Computed values

polar orthorhombic ZrO2 (space group 29) with cation-site Al at 6.25% and compensating O vacancies on 1.56% of the O sublattice, epitaxial constraint: polar phase (111), biaxial strain +1%, orientation of lowest energy for this phase, 1 SQS, Zr30Al2O63
functional: DFT (LDA)
remark: not checked against measurements
shortest edge of the pseudocubic cell: 5.013 Å
middle edge of the pseudocubic cell: 5.022 Å
longest edge of the pseudocubic cell: 5.216 Å

t-phase ZrO2 (P42/nmc) with 6.25% Y (cation-site basis) and 1.56% compensating O vacancies (O-site basis), epitaxial constraint: polar phase (001), biaxial strain -3%, orientation of lowest energy for this phase, 1 SQS, Zr30Y2O63
functional: DFT-PBEsol
remark: not checked against measurements
shortest edge of the pseudocubic cell: 4.914 Å
middle edge of the pseudocubic cell: 5.107 Å
longest edge of the pseudocubic cell: 5.205 Å